First-principles data

1. an O vacancy near the interface of orthorhombic Hf0.5Zr0.5O2(100) on amorphous Al2O3, 5.1 Å into the amorphous Al2O3 from interface 1, at a site bonded to 3 Al: HSE06 (remark: one site in one model; a metastable level; this method missed its lab check; includes rebonding) vertical charge transition level (0 → +1, at the charge-0 geometry) above the valence band edge of orthorhombic Hf0.5Zr0.5O2 2.55 eV, lattice relaxation energy following the vertical 0 → +1 transition 1.74 eV, configuration-coordinate difference ΔQ between the +1 and 0 charge states 7.6 amu^½ Å